hybrid DFT (HSE06) run on monoclinic NpIn2NaCl6 (C2/m) finished: calculated least direct gap = 2.99 eV
r²SCAN+rVV10 run on K2LiTlSb2 (Ibam) finished: states at the Fermi level = 0.078 per eV per atom
r²SCAN+rVV10 run on monoclinic ZnNaKCl4 (P2_1/m) finished: formation energy = -1.89 eV/atom
DFT (r2SCAN) run on orthorhombic Au3YLa2 (Cmmm) finished: permittivity at 633 nm (ε1) = -5.2, permittivity at 633 nm (ε2) = 14
DFT (r2SCAN) run on orthorhombic Ga6RhRuBa2 (Immm) finished: resistivity times mean free path along worst axis = 49.9 ×10⁻¹⁶ Ω m²
DFT (r2SCAN) run on rhombohedral Co7Sc3B2 (R-3m) finished: largest spin moment within a sphere = 1.79 μB
DFT (r2SCAN) run on tetragonal Sn3Ag4Ba2Ge (P-4m2) finished: electrons per atom (filled shells, Sn 5p) = 3.3, band centre from the Fermi level (filled shells, Sn 5p) = -2.13 eV, electrons per atom (filled shells, Ge 4s) = 1.8, band centre from the Fermi level (filled shells, Ge 4s) = -7.95 eV, electrons per atom (filled shells, Ge 4p) = 3.1, band centre from the Fermi level (filled shells, Ge 4p) = -2.34 eV
DFT (r2SCAN) run on KPb2CuF8 (P-1) finished: distance to the next valence band = 0.14 eV
hybrid DFT (HSE06) run on orthorhombic Hf4CaN6 (Cmcm) finished: calculated least direct gap = 1.54 eV, calculated band gap with spin-orbit coupling = 1.54 eV, calculated least direct gap with spin-orbit coupling = 1.54 eV
DFT (r2SCAN) run on monoclinic AuPd5Sc4 (C2/m) finished: plasma frequency = 4.07 eV, rms Fermi velocity = 4.25 ×10⁵ m/s, resistivity times mean free path = 14.3 ×10⁻¹⁶ Ω m², lowest plasma frequency = 3.53 eV, highest plasma frequency = 4.40 eV, resistivity times mean free path along best axis = 12.3 ×10⁻¹⁶ Ω m²
DFT (r2SCAN) run on HfMoCu (P4/nmm) finished: field gradient Vzz (Hf) = 6.44 ×10²¹ V/m², field gradient's asymmetry (Hf) = 0.00, quadrupole coupling size (Hf) = 525 MHz, highest NQR line (Hf) = 113 MHz, field gradient Vzz (Mo) = 1.74 ×10²¹ V/m², field gradient's asymmetry (Mo) = 0.00
DFT (r2SCAN) run on monoclinic Rh4SiSb3 (Pm) finished: permittivity at 633 nm (ε1) = 11, permittivity at 633 nm (ε2) = 21
DFT (r2SCAN) run on orthorhombic Zn2NiZr (Pmmn) finished: shear modulus = 48.2 GPa, Young's modulus = 129 GPa, Poisson ratio = 0.34, density = 7.67 g/cm³, hydrostatic bulk modulus = 130 GPa, universal anisotropy index = 0.77
DFT (r2SCAN) run on monoclinic Mg5Ga2 (pentamagnesium digallide) (C2/c) finished: formation energy = -0.11 eV/atom; vs experimental value: Mg5Ga2 (Ibam): formation enthalpy -76.3 kJ/mol (referred to solid Mg and solid Ga)
DFT (r2SCAN) run on orthorhombic RhFe2Sc3Ge3 (Amm2) finished: electrons per atom (filled shells, Sc 3d) = 1.9, band centre from the Fermi level (filled shells, Sc 3d) = -2.04 eV, electrons per atom (filled shells, Fe 3d) = 6.7, band centre from the Fermi level (filled shells, Fe 3d) = -2.36 eV, electrons per atom (filled shells, Rh 4d) = 8.4, band centre from the Fermi level (filled shells, Rh 4d) = -2.62 eV
DFT (r2SCAN) run on tetragonal CuRbO (I4/mmm) finished: formation energy = -1.06 eV/atom
r²SCAN+rVV10 run on monoclinic In3Sc2TmTe6 (C2/m) finished: volume = 30.8 Å³/atom
DFT (r2SCAN) run on langasite-type HfGa5La3O14 finished: formation energy = -2.89 eV/atom
r²SCAN+U run on triclinic V5Nd4Si4O22 (P-1) finished: electrons per atom (filled shells, Nd 5d) = 1.1, band centre from the valence band top (filled shells, Nd 5d) = -5.22 eV, electrons per atom (filled shells, V 3d) = 3.1, band centre from the valence band top (filled shells, V 3d) = -3.03 eV, electrons per atom (filled shells, Si 3p) = 0.9, band centre from the valence band top (filled shells, Si 3p) = -6.87 eV
hybrid DFT (HSE06) run on rhombohedral NdSb5O12 (R-3m) (remark: 4f levels left out) finished: calculated band gap = 4.69 eV
DFT (r2SCAN) run on hexagonal Ir2Co (P-62m) finished: nearest neighbours (Co–Ir) = 2.51 Å
hybrid DFT (HSE06) run on triclinic C7H9N3O4 (P-1) finished: calculated least direct gap = 3.02 eV, calculated band gap with spin-orbit coupling = 2.84 eV
DFT (r2SCAN) run on orthorhombic Ga2MoHf (Pnma) finished: nearest neighbours (Ga–Ga) = 2.55 Å, nearest neighbours (Mo–Ga) = 2.63 Å, nearest neighbours (Hf–Ga) = 2.74 Å
DFT (r2SCAN) run on tetragonal AuCaSr (I4mm) finished: mean interband ε2 from 800 to 2500 nm = 18